Calculated properties

## cubic HfZr3N4 [Pm-3m, #221], C substitutional on N (CN) (next to 6 Zr), 1 out of 16
MACE-MPA-0 (machine-learned potential) results
substitutional energy: 1.26 eV

## rhombohedral GaAlP2 [R3m, #160], Sn substitutional on P (SnP) (next to 3 Al and 1 Ga), +4.5% equibiaxial strain in (0001) ∥ cubic {111}, replacing 1 in every 14
PBEsol results
unit-cell parameter a: 4.031 angstrom
cell parameter along the c axis: 18.62 angstrom
⟨d_NN⟩ (dopant site, 4-fold coordination): 2.625 angstrom
relative change in volume per atom: 0.675 %

## Sc2O3, slab model of the (0001) surface, approximately 7 Å thick, with S on the outermost O sites
WC results
average DOS within approximately ±0.2 eV of the Fermi level: 0.219 states/eV per atom

## orthorhombic CoNiSi4 [Pmmn, #59], neutral Co-on-Ni antisite defect (CoNi), 24-atom host supercell, chemical potentials taken from the elemental phases
PBE results
E_f: -0.05 eV

## orthorhombic SnGeSi4 [Imm2, #44]
LDA results
hole effective mass m_h* harmonically averaged over directions: 0.157 mₑ

## orthorhombic BaScO2I (100) [Cmcm, #63], 6.0 Å thick layer
r2SCAN+D3(BJ)-ATM results
computed lowest direct bandgap: 2.854 eV

## L10 PdPt
PET-MAD-S 1.6 (machine-learned potential) results
E_form: -0.05 eV atom⁻¹

## gamma-TiCu
LDA results
average DOS within approximately ±0.2 eV of the Fermi level: 0.578 states/eV per atom
average electron speed at the Fermi level: 4.149 10⁵ m/s